pseudomorphic Si0.5Ge0.5 on Si(001), Si vacancy (charge -1; spin moment 1 μB; 3.4 Å into the Si from the interface; nearest its centre are Si at 0.8 Å, Si at 2.1 Å and Si at 2.2 Å) in a stack by PBEsol on HSE06 geometries (remark: atoms' shifts narrowly missed their lab check; one small model of the interface; atoms move off their sites) => initial-state shift in the 2p binding energy of one silicon atom caused by the defect centered 3.6 Å away -0.08 eV, initial-state ΔBE(Si 2p) due to the defect (avg. of 2 atoms, 3.7 Å from defect center) -0.11 eV, mean defect-induced chemical shift of the silicon 2p binding energy (initial state, 3 atoms, lower-valued of 2 environments at 3.8 Å from the defect centre) -0.28 eV, initial-state Si 2p BE shift due to the defect for the atom with the higher of 2 distinct values 3.8 Å from its center -0.25 eV, initial-state ΔBE(Si 2p) due to the defect (avg. of 3 atoms, 3.9 Å from defect center) -0.33 eV, initial-state shift in the 2p binding energy of one silicon atom caused by the defect centered 4.4 Å away -0.19 eV
H/Si(001)-(2×1) (fully covered apart from the reacting sites), band of the bend of GeH bonded to Ge and two Si (2 modes per cell) at the reacting site after the step SiH3CH3(g) → SiH2CH3* + H* (at the two atoms of one dimer (bare Ge and bare Ge)), A_cell = 2.4 nm² by rev-vdW-DF2 (remark: not checked against measurements; the product may have lower forms) => infrared intensity per cell for polarization perpendicular to the surface 0.5 km/mol
interstitial H near the interface of SiO2 on 4H-SiC(11-20), 2.2 Å into the amorphous SiO2 from interface 1, bonded to 1 O at charge +1, bonded to 1 O at charge -1 by HSE06 (remark: one site in one model; one charge is only metastable; includes a wider rearrangement of the stack; the defect moves or rebonds away from this site; the H stays a proton, with its electrons on the stack's own atoms; its depth differs with its charge; this method missed its lab check) => Fermi level above the 4H-SiC VBM at which charge states +1 and 0 have equal formation energy 3.79 eV, +1/0 transition level below the CBM of 4H-SiC -0.65 eV, trap energy ET − EV for the +1/0 transition, with respect to the a-SiO2 valence band 6.15 eV, EC − Et (+1/0, a-SiO2) 1.33 eV
Ge (Fd-3m), ordered alloy with Si on 1 of 16 Ge sites, neutral Ge15Si cell of symmetry R3m, in tension along [111], other stresses relaxed by PBEsol (remark: not checked against measurements; earlier instabilities weren't tested) => theoretical tensile strength, taken at the first true-stress peak 14.0 GPa, engineering tensile strain at peak stress 17.5 %, change in ideal tensile strength relative to the pure host 2.9 %